Simulation summary

Rb2AgAuCl6 [I4/mmm], 197Au Mössbauer spectrum by r2SCAN+rVV10 → Mössbauer quadrupole splitting of gold -0.61 mm/s, EFG V_zz (Au) -5.80 ×10²¹ V/m², η_Q(Au) 0.00